According to DFT (PBEsol), Ta2WCo9 (P-3m1, trigonal) has a C33 of 552.0 GPa, a C44 of 146.9 GPa, a Voigt-Reuss-Hill Poisson ratio ν_VRH of 0.260, a v_L (polycrystal) of 6.216 km s⁻¹, a polycrystalline transverse sound velocity of 3.542 km s⁻¹ and an elastic Debye temperature θ_D of 520.4 K.

At the WC level, HfMo2N3 (10-10) (P6_322, hexagonal) (4.3 Å film) (remark: doubtful: it includes the strain energy of another functional's geometry) shows a surface formation energy of 2.8 J/m².

At the MACE-MPA-0 (machine-learned potential) level, CsLiSeO4 (F-43m, cubic) shows a lowest optical phonon frequency at Γ (imaginary shown as negative) of -76.65 cm⁻¹.

According to DFT (PBEsol), the (110) surface of Sc3Zr (P4/mmm) (9.0 Å film) has a theoretical band-gap energy of 0.0 eV.

According to HISS, a sheet of ScBi2SbSe6 (Cm) (1 layer) has a conduction-band effective mass of 0.21 mₑ.

At the r2SCAN meta-GGA level, Fe substituting for Cu (site 1 of 6) in Co2NiCu3 (P3m1) (16.7% Fe) shows an electronic DOS in a window of about ±0.4 eV centered on the Fermi energy of 0.746 states/eV per atom and a largest atomic spin magnetic moment of 2.847 μ_B.

At the r2SCAN meta-GGA level, Al(Sb)^{×} (next to 2 Al and 2 In) in ordered In0.75Al0.25Sb (C2, monoclinic) (48-atom cell) shows a mean outward NN displacement Δr around the defect of -0.142 Å and a displacement d_max of the most displaced host atom of 0.230 Å.

According to SCAN, Te(Al) in B3 aluminum phosphide (3.7% Te) (remark: doubtful) has a total magnetic moment per cell of 0.247 μ_B and a largest atomic spin magnetic moment of 0.037 μ_B.

According to DFT (PBEsol), a neutral As vacancy (site 4 of 4) in In3Al3As4Sb2 (Cm) (36-atom cell, from the pure elements) (remark: doubtful) has a formation enthalpy of 2.3 eV.

According to revTPSS, Va(Ca)^{×} in CaVB4 (P6/mmm, hexagonal) (24-atom cell) has an electronic DOS in a window of about ±0.4 eV centered on the Fermi energy of 0.270 states/eV per atom.

According to TM, Va(Ta)^{×} (14-fold site) in Ta4V3 (P6/mmm, hexagonal) (28-atom cell) has an electronic DOS in a window of about ±0.4 eV centered on the Fermi energy of 1.102 states/eV per atom.

At the r2SCAN+SOC level, Vac(In)^{×} in IrZnIn2 (P6_3/mmc, hexagonal) (32-atom cell) shows an electronic DOS in a window of about ±0.4 eV centered on the Fermi energy of 0.314 states/eV per atom.

According to HSE06 hybrid DFT, Te(Se)^{×} in SnGe3SeTe3 (Cm, monoclinic) (48-atom cell, from the pure elements) has a formation enthalpy of 0.2 eV.

According to HSE06 hybrid DFT, CsLaSTe (11-20) (R3m, rhombohedral) (11.2 Å film) has a surface formation energy of 0.4 J/m².

According to HSE06+D3(BJ), Sn(Sb) in In3SbTe6 (P2_1/m, monoclinic) (1 in 4) has a substitutional energy of -0.3 eV.

According to vdW-DF2, zinc oxide (110) (I4/m, tetragonal) (11.6 Å film) has an electron affinity χ of 4.9 eV. Measurements on ZnO (P63mc) find an electron affinity of 4.17 eV.

At the DFT-LDA level, Vac(Au)^{×} (site 3 of 5) in TaAu5 (Amm2, orthorhombic) (36-atom cell) shows an electronic DOS in a window of about ±0.4 eV centered on the Fermi energy of 0.505 states/eV per atom.

According to rev-vdW-DF2, a neutral Tl vacancy in TlCuSe (P4/nmm) (24-atom cell, from the pure elements) has a formation enthalpy of 0.5 eV.

At the r2SCAN+rVV10 level, a sheet of SrPb2O2Cl2 (C2/m) (3 layers) shows a theoretical minimum direct energy gap of 2.987 eV.

At the r2SCAN+D3(BJ) level, Vac(Cl)^{×} in InSbCl6 (P312, trigonal) (24-atom cell, from the pure elements) shows a formation enthalpy of 2.8 eV.

According to HSE06 hybrid DFT, IrAuSn4 (101) (P4/mmm, tetragonal) (3.8 Å film) (remark: doubtful) has an electronic DOS in a window of about ±0.2 eV centered on the Fermi energy of 0.621 states/eV per atom.

At the SG4 level, Ca(Ta) in B1 tantalum carbide (1 in 27) shows an electronic DOS in a window of about ±0.4 eV centered on the Fermi energy of 0.292 states/eV per atom.

At the HSE06 hybrid DFT level, ScIn2N3 (11-20) (P3m1, trigonal) (3.5 Å film) shows a theoretical band-gap energy of 2.2 eV.

According to HSE06 hybrid DFT, Pb(Ba) in Ba2MnO4 (I4/mmm, tetragonal) (1 in 10) (remark: not the ground state) has an electronic DOS in a window of about ±0.4 eV centered on the Fermi energy of 0.068 states/eV per atom, a spin polarization P close to the Fermi level of 19.71 %, a total magnetic moment per cell of 15 μ_B and a largest atomic spin magnetic moment of 2.731 μ_B.